Computed values

[DFT-PBEsol] one Mo adatom on surface-alloyed W(110) (top-layer atomic ratio Mo:W = 1:3) (remark: not checked against measurements; the added element's arrangement is assumed): activation energy for adatom hopping along the easiest direction = 0.785 eV
[DFT-PBEsol] isolated Bi adatom on single-layer MoS2 (remark: the same calculation in r2SCAN+rVV10 missed its lab check on barriers; the program warned about an electronic state): activation energy for adatom hopping along the easiest direction = 0.059 eV